Task: estimate the r2SCAN result for GaAlSb$_2$ (Cm, #8).
Answer: density 4.833 g/cm3, average nearest-neighbor distance ⟨d$_{NN}$⟩ 2.661 Å, cell length a 16.17 Å, unit-cell edge length b 4.346 Å, cell parameter along the c axis 10.38 Å and β (conventional cell) 105.9 degrees

Task: estimate the MS-PBEl result for Ta$_5$Sn$_2$C$_3$ (R$\bar{3}$m, #166) (remark: doubtful: it includes the strain energy of another functional's geometry).
Answer: formation energy per atom -0.40 eV per atom

Q: What does TASK give for Sn$_3$Cl$_2$Br$_4$ (P$\bar{3}$m1, #164)?
A: The electron effective mass is 0.63 m_0.

Q: What does PBEsol give for W$_2$IrPt (Pmmm, #47)?
A: The B$_0$ is 345 GPa.